formula  space group  theory  result
triclinic C<sub>5</sub>H<sub>5</sub>N<sub>2</sub>NaO<sub>4</sub>  P-1, #2  r2SCAN+rVV10  m<sub>dh</sub>* 4.3 m0; VB effective density of states at 300 K 2.2e+20 cm⁻³; energy offset between the first and second valence bands 0.06 eV
monoclinic C<sub>34</sub>H<sub>28</sub>CaN<sub>2</sub>O<sub>8</sub>P<sub>2</sub>  C2, #5  r2SCAN+rVV10  m<sub>dh</sub>* 9.9 m0; VB effective density of states at 300 K 7.8e+20 cm⁻³; energy offset between the first and second valence bands 0.11 eV
triclinic C<sub>6</sub>H<sub>12</sub>CaO<sub>12</sub>S<sub>2</sub>  P-1, #2  r2SCAN+rVV10  m<sub>dh</sub>* 10 m0; VB effective density of states at 300 K 8e+20 cm⁻³; energy offset between the first and second valence bands 0.04 eV
orthorhombic YGaS<sub>3</sub>  Ama2, #40  r2SCAN+rVV10  m<sub>dh</sub>* 2.1 m0; VB effective density of states at 300 K 7.4e+19 cm⁻³; energy offset between the first and second valence bands 0.10 eV
Cu(HSeO3)2  P21/c  r2SCAN  m<sub>dh</sub>* 17 m0; VB effective density of states at 300 K 1.7e+21 cm⁻³; splitting between the top valence band and the next same-spin band 0.00 eV
monoclinic CaHBr<sub>2</sub>  C2/m, #12  r2SCAN+rVV10  m<sub>dh</sub>* 4.5 m0; VB effective density of states at 300 K 2.4e+20 cm⁻³; energy offset between the first and second valence bands 0.10 eV
triclinic LiZnI<sub>3</sub>  P-1, #2  r2SCAN+rVV10  m<sub>dh</sub>* 2.2 m0; VB effective density of states at 300 K 8e+19 cm⁻³; energy offset between the first and second valence bands 0.19 eV
monoclinic ScInS<sub>3</sub>  P2<sub>1</sub>/m, #11  r2SCAN+rVV10  m<sub>dh</sub>* 1.2 m0; VB effective density of states at 300 K 3.2e+19 cm⁻³; energy offset between the first and second valence bands 0.16 eV
monoclinic Bi<sub>3</sub>IrS<sub>6</sub>  P2<sub>1</sub>/m, #11  r2SCAN+rVV10  m<sub>dh</sub>* 2.4 m0; VB effective density of states at 300 K 9.3e+19 cm⁻³; energy offset between the first and second valence bands 0.18 eV
monoclinic LiMnP<sub>2</sub>S<sub>6</sub>  C2/c, #15  r2SCAN+rVV10  m<sub>dh</sub>* 4.8 m0; VB effective density of states at 300 K 2.6e+20 cm⁻³; splitting between the top valence band and the next same-spin band 0.00 eV
orthorhombic LiBr·H<sub>2</sub>O  Pmma, #51  r2SCAN+rVV10  m<sub>dh</sub>* 3.5 m0; VB effective density of states at 300 K 1.6e+20 cm⁻³; energy offset between the first and second valence bands 0.00 eV
Tb(OH)2Cl  P21/m  r2SCAN  m<sub>dh</sub>* 2.2 m0; VB effective density of states at 300 K 8.2e+19 cm⁻³; energy offset between the first and second valence bands 0.09 eV
orthorhombic TlMgAsO<sub>4</sub>·6H<sub>2</sub>O  Pmn2<sub>1</sub>, #31  r2SCAN+rVV10  m<sub>dh</sub>* 13 m0; VB effective density of states at 300 K 1.2e+21 cm⁻³; energy offset between the first and second valence bands 0.00 eV
WNBr3  P-1  r2SCAN+rVV10  m<sub>dh</sub>* 6.1 m0; VB effective density of states at 300 K 3.8e+20 cm⁻³; energy offset between the first and second valence bands 0.00 eV
triclinic KAuH<sub>2</sub>Cl<sub>8</sub>  P-1, #2  r2SCAN+rVV10  m<sub>dh</sub>* 4.5 m0; VB effective density of states at 300 K 2.4e+20 cm⁻³; energy offset between the first and second valence bands 0.22 eV
orthorhombic FeGeOTe  Pbcm, #57  r2SCAN+rVV10  m<sub>dh</sub>* 1.2 m0; VB effective density of states at 300 K 3.2e+19 cm⁻³; splitting between the top valence band and the next same-spin band 0.05 eV